Simulation summary

| Compound | Space group | System | Theory | Remark | Result |
|---|---|---|---|---|---|
| ZnIrP2 | R3m | - | PET-OMat-S (machine-learned potential) | without LO-TO splitting | ω$_{max}$(Γ) 370 cm^-1 |
| monoclinic PtPdNi$_{2}$ | Cm, monoclinic | spins ferromagnetic | LDA | - | net magnetic moment μ 0.50 μB/atom |